DFT results

Fe on Ga's site next to a vacancy of N in wurtzite GaN [P63mc] (charge 0, spin 2, about Cs symmetry, nucleus: Ga with 4 N at 1.95 Å, 3.22 Å from the atom with the most spin) was studied in HSE06 (remark: the isotropic part lacks core polarization), where its isotropic hyperfine parameter a(⁶⁹Ga) equals 10.7 MHz and its Ga-69 dipolar hyperfine constant A$_{dip}$ (A∥ = A$_{iso}$ + 2A_dip) equals 0.98 MHz.
Cu on Ga's site in β-Ga2O3 [C2/m] (charge 0, spin 1, on the Ga site with 6 O at a mean 2.00 Å, about Cs symmetry, nucleus: Ga with 4 O at 1.83 to 1.87 Å, 3.28 Å from the atom with the most spin) was studied in PBEsol on HSE06 geometries (remark: the isotropic part lacks core polarization), where its isotropic hyperfine parameter a(⁶⁹Ga) equals -5.40 MHz and its Ga-69 dipolar hyperfine constant A$_{dip}$ (A∥ = A$_{iso}$ + 2A_dip) equals 0.65 MHz.